- first intermediate in the aqueous cleavage of the Si-N bond of Si(NH2)3-NH2 (a cluster model of silicon nitride) by water, 3 further explicit waters, in pure water, associative path; at this point: adduct: B3LYP-D4/C-PCM d(Si–N) for the bond to the leaving group 1.761 Å, silicon–oxygen distance in the new bond 1.734 Å, angle subtended at the central atom by the added group and the leaving group 97 °
- gaseous LuBr2⁻, singlet, anion of: lutetium dibromide: ωB97X-D3(BJ) Lu partial atomic charge (Hirshfeld) -0.12 e, Hirshfeld charge q(Br) per atom -0.44 e
- bare TiN(100) surface, reaction RuO4 → RuO4* (between the inhibitors) at a full inhibitor layer of benzotriazole (bound by benzotriazole → C6H4N3* + ½ H2; 5.0 per nm²), cell footprint 1.78 nm², gas pressure set to 10 Pa: transition-state theory on r²SCAN+rVV10 (remark: not checked against measurements; from a constrained structure, not a true saddle; the adsorbed precursor is ionized, so this holds only at about one per cell; the top may be a constrained point on the way into the layer; with estimated vibrations) log10(A / s⁻¹) for the reaction from the adsorbed state at 250 °C 12.1, log10 of the rate constant from the adsorbed state in s⁻¹ at 250 °C -15.4
- free-standing α-PbO$_2$-type (Pbcn) TiO$_2$(001) slab with 5 cation layers, orientation given in the axes of a 4.5 × 5.5 × 4.9 Å cell, both faces clean: r²SCAN+rVV10 (remark: not checked against measurements) specific surface energy (mean of both faces) 1.6 J/m2, abs(E$_{vac}$(top face) − E$_{vac}$(bottom face)) 0.00 eV
- amorphous Al$_2$O$_3$ between (111)-oriented platinum electrodes, interface index 1: DFT (PBEsol) (remark: one small model of the interface; the same calculation in HSE06 failed its lab check on electron barriers) valence band offset between the electrode Fermi level and the oxide VBM 1.46 eV
- Sn at the Cu(111)/3C-SiC(111) coincidence interface with Si-terminated SiC, ground-state solute site, one solute per 0.72 nm² of interface, lattice-matched at 13:9 surface cells with a 13.9° twist, SiC strained by -1.4% and -1.4%: r2SCAN meta-GGA (remark: an idealized interface, with no sites tried inside the SiC) shortest Sn-Si distance from the solute 2.53 Å, shortest Sn-Cu distance from the solute 2.59 Å, shortest Sn-C distance from the solute 3.48 Å, Bader charge of the Sn solute 0.14 e, atomic magnetic moment of the Sn solute, Hirshfeld partitioning 0.00 μB, Voronoi volume V$_V$ of solute Sn 13.8 Å^3
- In-Ga-O in the amorphous phase (In:Ga at. ratio 1:2), O atom (neighbours Ga at 1.85 Å (which has 3 O), In at 2.11 Å (6 O), Ga at 2.14 Å (6 O), In at 2.27 Å (6 O); 3.99 Å from the defect) at an O vacancy holding one H (charge 0; as H on metal; the missing O was bonded to 1 In and 2 Ga; nearest metals Ga at 1.6 Å, Ga at 1.7 Å, In at 2.9 Å, Ga at 3.1 Å and Ga at 3.2 Å): HSE06 on r²SCAN geometries (remark: a learned potential made the glass; this form is never the stable one in HSE06) s-projected atomic spin population (PAW sphere) 0.004 electrons, p-orbital spin population in the atom's PAW sphere 0.053 electrons
- hydroxylated monoclinic HfO2(-111), with 2.3 terminal OH and 2.3 bridging OH per nm², N atom (in C7H12HfNO; bonded to 2 C and Hf, and to Hf of the surface) of the adsorbed product of the step O-Hf(C5H5)(NMe2)2* + H2O → O-Hf(C5H5)(NMe2)(OH)* + HNMe2 (earlier: HfCp(NMe2)3 binds at O-H and loses NMe2 as HNMe2), coverage 0.76 per nm²: HSE06 ΔSCF on r²SCAN+rVV10 geometries (remark: its lab check passed, but had no case like this; the product may have lower forms) N 1s core-level binding energy (CLBE, from the surface's pre-adsorption vacuum level, aligned to one measured peak) 403.20 eV
- an O vacancy near the interface of amorphous HfO2 on amorphous InGaZn4O7, 0.6 Å into the amorphous InGaZn4O7 from interface 1, at a site bonded to 1 Ga + 1 Hf + 1 Zn, Fermi level at the VBM of amorphous InGaZn4O7, against O2 molecules: r2SCAN meta-GGA (remark: one site in one model; not checked against measurements) formation energy of the 0 charge state 4.83 eV
- ZnInGaO$_4$ (R3m), point defect W$_{Zn}$: DD-RSH-CAM (remark: this charge state isn't settled) nearest-neighbor W-O distance (charge state +4) 1.77 Å, displacement of W from the lattice site in charge state +4 0.02 Å, nearest-neighbor W-O distance (charge state +3) 1.81 Å, displacement of W from the lattice site in charge state +3 0.10 Å, nearest-neighbor W-O distance (charge state +2) 1.92 Å, displacement of W from the lattice site in charge state +2 0.14 Å
- ferroelectric Pca2_1 Hf$_{0.5}$Zr$_{0.5}$O$_2$(001) film sandwiched between Ti-terminated TiN(111) electrodes under short-circuit conditions, 10 cation monolayers, chemically ordered, rocksalt TiN epitaxially strained to the ferroelectric, atomically sharp interfaces, monodomain, P referenced to the Fm-3m fluorite phase: PBEsol on r²SCAN+rVV10 geometries (remark: the same calculation in r2SCAN+rVV10 missed its lab check; includes any change in the interface's bonding) Φ$_n$(P away from electrode) − Φ$_n$(P toward electrode) 0.30 eV
- the aqueous conversion of [MoO3(H2SiO4)]²⁻ (tetrahedral, singlet, ligand bound by 1 O, protonated at O ×2) to [MoO3(H3SiO4)(OH)]²⁻ (trigonal bipyramidal, singlet, ligand bound by 1 O, protonated at O ×3), balanced by liquid water; ligand, in any protonation state: silicate: ωB97M-V/SMD//B3LYP-D4 with 12 explicit outer waters and a learned potential's vibrations (remark: not checked against measurements; unsure by about 10 kJ/mol) ΔG°(25 °C) 22.0 kJ/mol
- pristine copper (111) substrate, C atom (bonded to 3 H and Al, and to Cu of the surface) of intact adsorbed AlMe3, areal coverage of 1.14 per square nanometer: PBEsol ΔSCF on r²SCAN+rVV10 geometries (remark: not checked against measurements) shift in C 1s binding energy from that of C bonded to 3 H and Al in gaseous trimethylaluminum (TMA), after adding the surface's pre-adsorption work function -1.11 eV
- RhAl (Pm-3m), H trapped at a vacancy of Al: PBEsol on rescaled r²SCAN geometries (remark: not checked against measurements) log10 of the vacancy concentration per host atom required to trap 50% of the H at 100 °C -14.2, log10 of the vacancy concentration per host atom required to trap 50% of the H at 400 °C -8.2, log10 of the vacancy concentration per host atom required to trap 50% of the H at 800 °C -5.5
- gas-phase protolysis MoO2Br2 + (CH3)2NNH2 → MoO2(CH3N(CH3)NH)Br + HBr: ωB97X-D3(BJ) r_Mo–N (new bond in product 1) 2.01 Å, Mayer's bond order for the new molybdenum-nitrogen bond in the first-listed product 1.36, q$_{Hirshfeld}$(Mo) in product 1 0.81 e, r_H–Br (new bond in product 2) 1.42 Å, Mayer bond order between the newly bonded H and Br atoms in the second product 0.99
- ScRh$_3$Si$_7$ (R$\bar{3}$c), r²SCAN geometry: HSE06 hybrid DFT (ρ₀λ)_a, constant mean free path 72.0 ×10⁻¹⁶ Ω m², c-axis ρ₀λ figure of merit in the constant-mean-free-path approximation 193 ×10⁻¹⁶ Ω m², ρλ (constant λ, from direction-averaged σ) 90.9 ×10⁻¹⁶ Ω m²
- gas-phase reaction WI6 + H2O → WI5(OH) + HI: r²SCAN-D4//PBE0-D3(BJ) (remark: not checked against measurements) enthalpy change of the reaction at 298 K -10.3 kJ/mol
- F⁻-induced Ge–Si bond scission in the SiGe model cluster GeHF$_2$-SiH$_3$ in water, 3 added explicit waters, c(etchant) = 1 mol/L, along the associative path: ωB97M-V/SMD//B3LYP-D4 (remark: this method missed its lab check; B3LYP-D4 and ωB97M-V disagree, so the saddle may be misplaced; ωB97M-V's barriers for Ge and SiGe are far above those from measured etch rates) gas-phase electronic contribution to ΔG‡ at 25 °C 48.0 kJ/mol, solvation part of ΔG$_{act}$ (continuum model, T = 25 °C) 33.5 kJ/mol, contribution of the zero-point energy change to the free energy of activation at 25 °C 6.2 kJ/mol, thermal enthalpy part of the Gibbs energy barrier at 25 °C -2.6 kJ/mol, entropic component of the activation free energy (−TΔS, 25 °C) 60.6 kJ/mol
- gaseous C2H5Br, name: bromoethane: B2GP-PLYP-D3(BJ)//ωB97X-D3(BJ) (remark: not checked against measurements) adiabatic EA with the anion optimized to a complex of weakly interacting fragments 0.52 eV, VDE (fragmented anion, loosely held together) 3.40 eV
- aqueous cleavage of the Si-B bond of SiH2(OH)-BH3⁻ (a cluster model of boron-doped silicon) by water, extra explicit H2O: 3, medium: pure water, mechanism: direct with no adduct: PBE0-D3(BJ)/SMD//B3LYP-D4 (remark: this method missed its lab check) overall free-energy barrier ΔG‡ (25 °C, largest climb from the reactants or any earlier minimum) 129.8 kJ/mol, log10 of the pseudo-first-order Eyring rate constant per bond in s⁻¹ at 25 °C in pure water -10.0
- O_Se in free-standing monolayer 2H-WSe$_2$ under 2% biaxial tensile strain: r²SCAN+rVV10 (remark: not checked against measurements) formation energy of the neutral defect relative to gas-phase O$_2$ and solid Se -1.43 eV
- Sc-substituted AlN in the zinc blende structure, with a Sc cation site fraction of 29.2%, no applied stress, one SQS realization with cell contents Al$_{34}$Sc$_{14}$N$_{48}$: r2SCAN meta-GGA (remark: not checked against measurements) relative energy (wurtzite phase = 0) 105.9 meV per formula unit
- a shorted capacitor of wurtzite AlN (0001) between WSi2(110) electrodes, 8 cation planes thick, tetragonal WSi2 strained to fit the film, abrupt single-domain model: r²SCAN+rVV10 (remark: not checked against measurements) bulk value of the average out-of-plane cation–anion polar shift 0.59 Å
- amorphous Al$_2$O$_3$ film surface with an areal OH density of 7.2/nm², reaction O-H* + WF6 → O-WF5* + HF at a full inhibitor layer of aniline (bound by aniline + OH* → C6H6N* + H2O; 4.5 per nm²), cell footprint 1.11 nm², gas pressure set to 10 Pa: transition-state theory on rev-vdW-DF2//r²SCAN+rVV10 (remark: not checked against measurements; a higher saddle may lie on the way; an unconfirmed saddle; one patch of a glass that a learned potential made; the slab has a lower form; with estimated vibrations) log10 of the net rate per site in s⁻¹ at 250 °C, ignoring competing reactions -25.2, log10 of the net rate per site in s⁻¹ at 400 °C, ignoring competing reactions -19.7, log10 of the net rate per site in s⁻¹ at 550 °C, ignoring competing reactions -16.2
- zircon-type HfSiO$_4$, F$_{O}$–V$_{O}$ center, most stable configuration on the diffusion path: DD-r²SCAN (remark: a rival form or path lies close; not checked against measurements) ΔV$_{rel}$ (q = +1, E$_F$ = E$_V$) -2.8 Å^3, Ω$_{rel}$ for q = +1 with E$_F$ at the conduction-band minimum 1.1 Å^3
- gallium and niobium co-doped ZrO$_2$, monoclinic P21/c polymorph, 12.5% and 12.5% of cation sites respectively, no applied stress, one SQS realization with cell contents Zr$_{24}$Ga$_4$Nb$_4$O$_{64}$: HSE06 on r²SCAN+rVV10 geometries (remark: not checked against measurements) theoretical VBM–CBM gap (counting any defect levels) 4.5 eV
- CHOH(ad) → HCO(ad) + H(ad) on β-Mo$_2$N(001) (Mo/N-terminated): r²SCAN+rVV10//rev-vdW-DF2 (remark: the same calculation in rev-vdW-DF2 missed its lab check; the program warned about an electronic state) activation energy from the adsorbed reactant 0.73 eV
- bare InP(110) surface, O atom (bonded to H and C; donating an H bond to O) of intact adsorbed acetylacetone (enol), areal coverage of 0.68 per square nanometer: HSE06 ΔSCF on r²SCAN+rVV10 geometries (remark: not checked against measurements; less sure, as electrons probably drifted into a level that the hole pulls down) core-level O 1s binding-energy shift (relative to O bonded to H and C in gaseous Hacac) -0.13 eV
- adsorbed layer of O atoms on Ru(10$\bar{1}$1), surface cell area 0.93 nm²: RPBE//rev-vdW-DF2 (remark: the surface itself rearranges; at best metastable in rev-vdW-DF2; a forced packing, past saturation; may be far too high, as forms that rebuild the surface were set aside) E$_f$ per adsorbate at 17.3 nm⁻² (average, referenced to O$_2$(g)) -1.30 eV
- amorphous multicomponent oxide with In, Ga and Zn cations in a mole ratio of 1:3:6, O atom (bonded to 1 In, 1 Ga and 2 Zn; 2.48 Å from the defect) at interstitial H (charge -1; as H on metal; nearest metals Ga at 1.6 Å, Zn at 1.9 Å, Ga at 2.5 Å, Zn at 3.2 Å and Zn at 3.5 Å): r2SCAN meta-GGA (remark: such values missed their lab check; a learned potential made the glass; usually not the lowest form at this charge) ¹⁷O quadrupole coupling C_Q (eQV_zz/h) 3.43 MHz, quadrupolar asymmetry parameter η$_Q$ 0.60
- free pair of neutral lithium and tantalum atoms, lowest state found, head-on (180° c.m. scattering), c.m. energies: scalar-relativistic CCSD(T) (remark: not checked against measurements) closest-approach distance at 300 eV 0.530 Å, closest-approach distance at 1000 eV 0.3467 Å, closest-approach distance at 3000 eV 0.2181 Å
- free pair of neutral gallium and lead atoms, lowest-energy state found, μ > 0 for Pb(δ+) polarity: scalar-relativistic r²SCAN dipole moment function μ(R) at R = 0.35 Å -0.89 D, dipole moment function μ(R) at R = 0.4 Å -3.28 D, dipole moment function μ(R) at R = 0.45 Å -3.25 D, dipole moment function μ(R) at R = 0.5 Å -2.93 D, dipole moment function μ(R) at R = 0.6 Å 1.62 D, dipole moment function μ(R) at R = 0.7 Å -1.03 D